Computed values

| Formula | Symmetry | Method | Remark | Computed smallest direct band-gap energy E$_g$,dir [eV] |
|---|---|---|---|---|
| Mn$_3$O$_4$F$_2$ | P1, triclinic | HSE06 | - | 1.71 |
| KTb(C$_2$O$_4$)(SO$_4$)·H$_2$O | P2$_1$/c, monoclinic | HSE06 | 4f levels left out | 5.06 |